According to GGA-PBEsol, CuCoP2O7 (C2) has a formation energy of -1.7 eV/atom.